At the r2SCAN meta-GGA level, monoclinic CaNd$_5$P$_2$S$_4$ in C2/m shows a formation energy per atom of -2.19 eV/atom.

At the r2SCAN+U level, triclinic V$_2$Mo$_3$O$_{14}$ in P1 shows a modulus of rigidity (G) of 44 GPa and a Young's modulus of elasticity of 101 GPa.

At the r2SCAN meta-GGA level, the (101) surface of Ca3(BO3)2 in Pnnm shows a γ$_{surf}$ of 0.80 J/m².

According to HSE06 hybrid DFT, HgCd5O6 in C2/m has a net spin moment of 0.00 μB/atom.

According to HSE06 hybrid DFT, NaInS2 in R-3m has a computed smallest valence-to-conduction band separation at the same k-point of 3.03 eV.

According to DD-r2SCANH, cubic Mg$_3$BeS$_4$ in P$\bar{4}$3m has a computed VBM–CBM gap of 5.64 eV.

According to r2SCAN+rVV10, tetragonal BiIn$_3$Te$_2$ in I4/mmm has a modulus of rigidity (G) of 24 GPa and a Young's modulus of elasticity of 62 GPa.

At the Boltzmann equation in r2SCAN+rVV10 level, orthorhombic Ba$_2$MgAsP in Cmc2$_1$ shows a proportion of κ$_L$ due to wave-like phonon tunnelling at 300 K (Boltzmann equation, r2SCAN) of 3.52 %, a r2SCAN+rVV10 anisotropy ratio (max/min) of the lattice thermal conductivity at 300 K of 2, a vdW-corrected r2SCAN phonon thermal conductivity κ$_{ph}$ in the direction of poorest heat conduction at 300 K of 1.54 W/m·K, a mean relative phonon linewidth at 300 K (dispersion-corrected r2SCAN) of 1.8 % and a direction-averaged lattice contribution to the thermal conductivity at 300 K from Boltzmann transport theory at the r2SCAN level of 2.31 W/m·K.

According to r2SCAN meta-GGA, the orthorhombic La$_2$BeO$_4$ (1 0 1) surface in Pnma has a γ$_{surf}$ of 0.75 J/m².

At the r2SCAN+rVV10 level, trigonal SrI$_2$·6H$_2$O in P321 shows a modulus of rigidity (G) of 8 GPa and a Young's modulus of elasticity of 22 GPa.

According to r2SCAN meta-GGA, the monoclinic MnBe$_2$B$_2$ (3 1 $\bar{1}$) surface in C2/m has a γ$_{surf}$ of 1.59 J/m².

According to r2SCAN+rVV10, the orthorhombic CsGd$_2$CuS$_4$ (1 3 0) surface in Cmcm has a γ$_{surf}$ of 0.57 J/m².

At the HSE06 hybrid DFT level, cubic Bi$_2$Pd$_3$Se$_6$ in I$\bar{4}$3m shows a computed VBM–CBM gap of 1.55 eV.

According to r2SCAN+rVV10, orthorhombic TlNbS$_3$ in Pnma has a formation energy per atom of -0.92 eV/atom.

According to DFT (PBEsol), the hexagonal Cr$_3$CoBe$_3$B$_2$ (10$\bar{1}$2) surface in P$\bar{6}$2m has a γ$_{surf}$ of 3.43 J/m².

According to r2SCAN, for the best-conducting or the mean polarisation, orthorhombic Pd$_2$CuZn$_2$Al in P2$_1$2$_1$2$_1$ has a lowest plasmon energy (best-conducting or mean polarization) of 14.54 eV.

According to phonons alone in r2SCAN, at 300 K, rhombohedral Sc$_2$PS in R$\bar{3}$m (spin-orbit: if heavy) has a ρ$_{ph}$(300 K) from r2SCAN with any SOC correction of 14.86 μΩ·cm and an electronic mean free path ℓ at T = 300 K from r²SCAN, with any spin–orbit coupling correction included of 9.5 nm.

According to r2SCAN+rVV10, monoclinic Ba$_3$MgTe$_2$S$_3$ in P2$_1$ has a net spin moment of 0.00 μB/atom.

At the r2SCAN+rVV10 level, monoclinic Tb$_3$HfS$_6$ in P2$_1$/m shows a spin polarization of the current (negative for minority spin) of -7 %, a √⟨v_F²⟩ of 2.29 10⁵ m/s, a smallest principal plasma frequency of 0.79 eV, a resistivity–mean free path product of 70.3 10⁻¹⁶ Ω m², a resistivity times electron mean free path along the axis where the product is smallest of 42.2 10⁻¹⁶ Ω m² and a resistivity times electron mean free path along the axis where the product is largest of 222.4 10⁻¹⁶ Ω m².

According to r2SCAN meta-GGA, monoclinic Sc$_3$TaO$_7$ in C2/m has a theoretical density of 4.90 g cm⁻³, an energy above the lowest-energy combination of other phases of 46 meV per atom and an E$_{coh}$ of 7.24 eV/atom.

At the r2SCAN+rVV10 level, orthorhombic ReAsS in Pmn2$_1$ shows a computed VBM–CBM gap of 0.00 eV.

At the DD-r2SCANH with spin-orbit coupling level, KNaNb2O6 in R3 shows a computed VBM–CBM gap of 4.45 eV.

At the HSE06 hybrid DFT level, monoclinic SnP$_2$O$_7$ in P2$_1$/c shows a computed smallest valence-to-conduction band separation at the same k-point of 6.40 eV, a theoretical density of 3.59 g cm⁻³ and an energy above the lowest-energy combination of other phases of -89 meV per atom.

According to HSE06 hybrid DFT, hexagonal BiTaNb$_2$S$_6$ in P6$_3$22 has a formation energy per atom of -1.11 eV/atom.